ScAlB4 (Cmmm, orthorhombic) / r2SCAN+rVV10 / volume per atom: 9.3 Å³ per atom
SrRhCu (Imma) / r2SCAN / volume per atom: 18.5 Å³ per atom
Fe6Ge2B (P-62m, hexagonal) / r2SCAN / volume per atom: 11.4 Å³ per atom
PdRh2Se4 (C2/m, monoclinic) / r2SCAN+rVV10 / volume per atom: 18.9 Å³ per atom
AgZn3GaS5 (P1, triclinic) / r2SCAN / volume per atom: 20.4 Å³ per atom
Ir24O47 (Amm2, orthorhombic), spin-restricted / r2SCAN / volume per atom: 10.7 Å³ per atom
Ti4Zn2O (C2/m, monoclinic) / r2SCAN / volume per atom: 14.2 Å³ per atom
KBiTe2 (R-3m, rhombohedral) / PBEsol / volume per atom: 36.0 Å³ per atom